Calculated properties

With r2SCAN ΔSCF, we obtain for an O atom (of a hydroxyl; neighbours Zn at 2.20 Å (which has 4 O), In at 2.21 Å (5 O), In at 2.26 Å (5 O); H at 0.975 Å; 0.97 Å from the defect) at interstitial H (charge +1; as a hydroxyl; nearest metals Zn at 2.6 Å, In at 2.6 Å, In at 2.7 Å, Zn at 2.9 Å and Zn at 3.1 Å) in a-InGaZnO4 at a low density of 5.24 g/cm³ (remark: a learned potential made the glass; without the cell's charged background, about 0.2 eV higher per unit of positive charge) an O 1s core-level shift (CLS) from the mean O binding energy in the pristine film of 2.06 eV.
Calculations on an O atom (neighbours Ga at 1.79 Å (which has 4 O), Zn at 2.02 Å (4 O), In at 2.14 Å (5 O); H at 2.22 Å; 2.22 Å from the defect) at interstitial H (charge -1; as H on metal; nearest metals Ga at 1.5 Å, Zn at 1.7 Å, Ga at 2.9 Å, Ga at 3.3 Å and Ga at 3.4 Å) in amorphous phase of In-Ga-Zn-O with 1:4:1 cation stoichiometry with LAK ΔSCF on r2SCAN geometries (remark: not checked against measurements; a learned potential made the glass; usually not the lowest form at this charge; without the cell's charged background, about 0.2 eV higher per unit of positive charge) yield an O 1s core-level shift (CLS) from the mean O binding energy in the pristine film of -0.86 eV.
Calculations on an O atom (bonded to 1 Ga at 1.85 Å, 1 Zn at 2.04 Å and 1 In at 2.05 Å; 2.5 Å from the defect's centre; 2.7 Å into the amorphous InGa3Zn2O8 from the interface) at an O vacancy (charge +2; 4.1 Å into the amorphous InGa3Zn2O8 from the interface) in a stack of amorphous InGa3Zn2O8 capped with amorphous HfO2 with HSE06 ΔSCF (remark: atoms' shifts narrowly missed their lab check; one small model of the interface; includes a wider rearrangement of the stack; atoms move off their sites) yield an O 1s core-level shift relative to the same atom in the defect-free structure of 1.08 eV.
Calculations on a silicon–sodium defect pair (Si_{Zn}–Na_{Zn}) in wurtzite zinc monoxide (charge +1, atom: O with 1 Si at 1.63 Å, 2 Zn at 2.07 to 2.09 Å and 1 Na at 2.26 Å, 1.6 Å from the defect) with HSE06 ΔSCF on r2SCAN geometries (remark: such values missed their lab check) yield an O 1s XPS chemical shift relative to the defect-free host of 1.51 eV.